{"formula": "HgInAsSe", "sg": "R3m", "xc": "Boltzmann equation in r2SCAN+rVV10", "wave-like tunneling fraction of the lattice thermal conductivity at room temperature from the Boltzmann transport equation with r2SCAN [%]": 4.19, "mean fractional phonon linewidth at room temperature from r²SCAN Boltzmann transport calculations [%]": 4.40}
{"formula": "Zr6CoGa2", "sg": "P-62m, no. 189", "xc": "DFT (r2SCAN)", "enthalpy of formation [eV atom⁻¹]": -0.41}